Computed values

With HSE06 on r2SCAN geometries, we obtain for carbon interstitial at the 90° Shockley partial in Si (Fd3̄m, cubic) (Burgers vector 1/6⟨112⟩, line along ⟨110⟩, glide plane (111), core structure: glide set, with the single-period reconstruction, one defect per 15.4 Å of line) (remark: the same calculation in r2SCAN missed its lab check) a binding energy to the dislocation in charge state 0 (positive = attractive) of 2.12 eV and a binding energy to the dislocation in charge state -1 (positive = attractive) of 2.41 eV.